r2SCAN+SOC run on tetragonal indium gallium telluride InGa₂Te₄ (101) in I-42m, 10.9 Å film finished: computed energy gap = 0.2 eV
HSE06 run on rhombohedral sodium yttrium thallium chloride NaYTl₂Cl₆ (11-20) in R-3, 7.5 Å film finished: computed energy gap = 5.1 eV
HSE06 run on orthorhombic potassium copper vanadium sulfide K₂CuVS₄ (100) in Fddd, 5.3 Å film finished: computed energy gap = 1.1 eV
HSE06 run on hexagonal lithium barium phosphide LiBaP (11-20) in P6₃/mmc, 9.0 Å film finished: computed energy gap = 1.4 eV
MS-B86bl run on orthorhombic lead oxide PbO₂ (100) in Pnma, 8.1 Å film (remark: doubtful: the gap is so narrow that the bands may be crossed or inverted) finished: computed energy gap = 0.1 eV; vs measured: bulk PbO2 (β, P42/mnm): optical gap = 1.7 eV
HSE06 run on monoclinic intermetallic HfTa₅Ir₁₀ in P2/m finished: computed energy gap = 0.0 eV
AM05 run on LaZrSi in P4/nmm, (100) surface, 10.6 Å film finished: computed energy gap = 0.0 eV
PBEsol run on intermetallic LaIrZn, thin film exposing the (11-20) face, about 11 Å thick finished: computed energy gap = 0.0 eV
r2SCAN run on AlIn3As4 in P-43m finished: computed energy gap = 0.7 eV
HSE06 run on rhombohedral intermetallic WCo (11-20) in R-3m, 4.0 Å film finished: computed energy gap = 0.0 eV
HSE06 run on intermetallic Co₂PtAl₃, thin film exposing the (110) face, about 8 Å thick (on the ordered crystal's own axes), with Ga for the outermost Al finished: computed energy gap = 0.0 eV
HSE06 run on tetragonal Sr₂GeO₄ in I4/mmm finished: computed energy gap = 4.6 eV
HSE06 run on intermetallic TiWCu, thin film exposing the (100) face, about 8 Å thick (on the ordered crystal's own axes), with Ni for the outermost Cu finished: computed energy gap = 0.0 eV
HSE06 run on cubic lutetium boride LuB₁₂ (001) in Fm-3m, 7.4 Å film finished: computed energy gap = 0.0 eV; vs measured: bulk LuB12 (Fm-3m): band gap = 0 eV (a metal, no gap)
evGW@r2SCAN run on monoclinic gallium indium nitride GaIn₂N₃ in Cc finished: computed energy gap = 0.7 eV
HISS run on monoclinic intermetallic Y₄Co₂Pd in C2/m finished: computed energy gap = 0.0 eV